the reaction AlH3(N(CH3)3)* → AlH3* + N(CH3)3* on Al-terminated θ-CuAl2(001) precovered with 2.2 Me-amd per nm² (1.83 nm² cell, Me-amd: N,N'-dimethylacetamidinate) was studied in RPBE//rev-vdW-DF2 (remark: the layer has a lower arrangement that the search missed; the layer rearranges into a higher form than its reference, and a lower one may exist; no saddle, and the path may rise further; the reactant is unbound in this method, so this means little), where its energy barrier of the proposed pathway from the adsorbed reactant equals 0.92 eV. the reaction Al(CH3CH(CH2)CH3)(CH3)* → Al(CH3)* + CH3CH(CH2)CH3* on Al-terminated D023-ZrAl3(110) was studied in rev-vdW-DF2 (remark: this method missed its lab check; no saddle, as the path falls straight to the products; the top lies below the separated reactants or products), where its energy barrier of the proposed pathway from the adsorbed reactant equals -0.03 eV. Within RPBE//rev-vdW-DF2, the reaction IrCl(CO)3* → IrCl(CO)2* + CO* on Si-terminated IrSi(011) (axes b < a < c) precovered with 7.6 I per nm² (simulation cell of 1.57 nm² in the surface plane) (remark: no saddle was found on the path; the reactant is unbound in this method, so this means little) is found to have an energy barrier of the proposed pathway from the adsorbed reactant of 0.70 eV. *Al(C2H5)3 decomposition to *Al(C2H5)2 + *C2H5 over the Al-terminated (110) facet of Al3Ta already covered by 17.9 Ta adatoms per nm² (simulation cell of 1.4 nm² in the surface plane) was studied in r²SCAN+rVV10//rev-vdW-DF2 (remark: the same calculation in rev-vdW-DF2 missed its lab check on clean surfaces' barriers; an adsorbed state may be short-lived; it may split as it lands; no saddle, as the path falls straight to the products), where its energy barrier of the proposed pathway from the adsorbed reactant equals 0.06 eV. bond scission in NbI5* yielding NbI4* + I* on Si-terminated NbSi2(10-12) after adsorption of an additional 13.7 Si atoms nm⁻² (simulation cell of 1.53 nm² in the surface plane) was studied in optB88-vdW//rev-vdW-DF2 (remark: the same calculation in rev-vdW-DF2 missed its lab check on clean surfaces' barriers; the surface itself rearranges; the layer has a lower arrangement that the search missed; the barrier may be too high, as the path starts above the reactants' lowest state; no saddle was found on the path), where its energy barrier of the proposed pathway from the adsorbed reactant equals 0.29 eV. Within r²SCAN+rVV10//rev-vdW-DF2, the conversion of adsorbed Hf(NH)F4 to adsorbed Hf(HF)NF3 on the Hf/N-terminated HfN(100) surface (remark: the same calculation in rev-vdW-DF2 missed its lab check; no saddle, and the path may rise further) is found to have an energy barrier of the proposed pathway from the adsorbed reactant of 3.65 eV. hydrogen transfer from SiH3Br* to the Sc/Si-terminated ScSi(010) surface (c < a < b axis convention) to give SiH2Br* and H* was studied in r²SCAN+rVV10//rev-vdW-DF2 (remark: the same calculation in rev-vdW-DF2 missed its lab check; it probably has a faster way to split; no saddle was found on the path), where its energy barrier of the proposed pathway from the adsorbed reactant equals 0.00 eV and its maximum energy along the proposed reaction path, relative to the gas-phase reactant equals -1.76 eV. Within RPBE//rev-vdW-DF2, Si3H8* → SiH3SiH2* + SiH3* on Si-terminated CoSi2(111) with 6.3 CH2CHCH2 nm⁻² preadsorbed (simulation cell of 1.12 nm² in the surface plane) (remark: the surface itself rearranges; the search may have missed a lower arrangement of the layer; no saddle, and the path may rise further; the reactant is unbound in this method, so this means little) is found to have an energy barrier of the proposed pathway from the adsorbed reactant of 2.85 eV. Within RPBE//rev-vdW-DF2, conversion of the ring species cyclo[C(CH3)(NCH3)N(CH3)SiH]* to cyclo[C(CH3)(NCH3)N(CH3)Si]* with release of H* onto Co(0001) (remark: no saddle was found on the path; the top lies below the separated reactants or products) is found to have an energy barrier of the proposed pathway from the adsorbed reactant of -0.01 eV. Ir(CH2CHCH2)(CO)3(ads) → Ir(CH2CHCH)(CO)3(ads) + H(ads) on Ir(211) at a NH precoverage of 7.7 nm⁻² (simulation cell of 1.82 nm² in the surface plane) was studied in rev-vdW-DF2 (remark: this method missed its lab check on clean surfaces' barriers; an adsorbed state may be short-lived; it may split as it lands; the barrier may be far too high, as the path may not begin at the reactant's lowest pose; the barrier may be far too high, as the top wasn't joined to the reactant; no saddle, as the path falls straight to the products; further bonds break past the saddle), where its energy barrier of the proposed pathway from the adsorbed reactant equals 1.10 eV. the reaction RhF6* → RhF5* + F* on Si-terminated MnP-type RhSi(011) (axes b < a < c) precovered with 12.6 Si per nm² (1.58 nm² cell) was studied in RPBE//rev-vdW-DF2 (remark: the surface itself rearranges; the layer rearranges into a higher form than its reference, and a lower one may exist; an adsorbed state may be short-lived; it may split as it lands; the search may have missed a lower arrangement of the layer; no saddle was found on the path; further bonds break past the saddle), where its energy barrier of the proposed pathway from the adsorbed reactant equals 0.01 eV.